Simulation summary

## bare Ru(0001), surface Ru atom (bonded to 9 Ru, and to Cl and W of the adsorbate; 0.1 Å above the adsorbate-free surface's top heavy atom) beside reacted WOCl4 (split into Cl3OW (on Ru) and Cl (on Ru)), coverage 0.99 per nm²
r²SCAN on r²SCAN+rVV10 geometries results
remark: other products may be lower
ground-state q<sub>Bader</sub>(Ru): 0.04 e
Bader charge of Ru with the core hole (hole charge included): -0.24 e

## clean RuAl(110) surface, surface Ru atom (bonded to 6 Al and 4 Ru, and to I of the adsorbate; 0.1 Å above the adsorbate-free surface's top heavy atom; one of 2 alike) beside reacted HI (split into I (on Ru) and H (on Ru)), at a coverage of 1.00/nm²
r²SCAN on r²SCAN+rVV10 geometries results
remark: other products may be lower
ground-state q<sub>Bader</sub>(Ru): -1.63 e
Bader charge of Ru with the core hole (hole charge included): -1.49 e